Formula, Space group, Functional, Theoretical Eg^dir [eV]
InLi3Sb2, "I-42d, No. 122", r2SCAN+rVV10, 1.29